{"formula": "NaBiP₄O₁₂", "sg": "#14", "xc": "r2SCAN", "nearest-neighbour P–O distance [Å]": 1.49, "nearest-neighbour Na–O distance [Å]": 2.34, "nearest-neighbour Bi–O distance [Å]": 2.39}